- Na₂H₄AlO₄Cl (P4/nmm), neutral Na-on-Al antisite, 48-atom cell, from the pure elements: PET-OMat-S (machine-learned potential) formation energy E_f 8.60 eV
- V₃PdCu (I4mm), (110) surface, 6.4 Å film: PBEsol+DMFT theoretical band gap 0.00 eV
- CaPtPdGa₂ (P4/nmm), (100) surface, 8.2 Å film: HSE06 theoretical band gap 0.00 eV
- ScIn₂N₃ (P3m1), (112̄0) surface, 3.5 Å film: TASK valence band maximum below the vacuum level 4.28 eV
- Sc₅Si₃ (I4/mcm), (101) surface, 11.9 Å film: HSE06 DOS within ~0.2 eV of EF 0.646 states/eV per atom
- Mg₆Ir₂Ag (P3̄m1), (0001) surface, 8.5 Å film: TASK theoretical band gap 0.00 eV
- Cs₃ReO₄ (I4̄2m), Rb incorporated on the Cs sublattice (site 1 of 2), 1 in 12: HSE06 theoretical widest DOS gap near the Fermi level EF 3.113 eV, theoretical gap between the highest occupied and lowest unoccupied levels 3.113 eV
- GaBP₂ (Pmc2₁), neutral B-on-Ga antisite, 32-atom cell, from the pure elements: LDA (remark: doubtful: it includes the strain energy of another functional's geometry) formation energy E_f 0.63 eV
- Ca3Pt8In (Cm), Sc substituting for Ca (next to 4 Ca and 12 Pt), 1 in 9: r2SCAN substitution energy E_sub 0.25 eV
- HfO₂ (hafnium oxide) (Pmn2₁), (100) surface, 8.5 Å film: r2SCAN valence band maximum below the vacuum level 5.47 eV
- GeSi₆C (Amm2): LDA DOS within ~0.4 eV of EF 0.116 states/eV per atom
- Ba₂LaNbO₆ (C2/m), Bi incorporated on the Nb sublattice, 1 in 4: PET-OMat-S (machine-learned potential) substitution energy E_sub 6.06 eV